r2SCAN gives neutral boron at an interstitial site (B_i) in Pt2Ni6Ge3Si5 [Pm, #6] (32 atoms per supercell) a max. displacement of host atoms of 0.288 Å. r2SCAN predicts that a neutral O interstitial in CaMo2O4 [Cmcm] (42-atom cell) has a max. displacement of host atoms of 0.669 Å.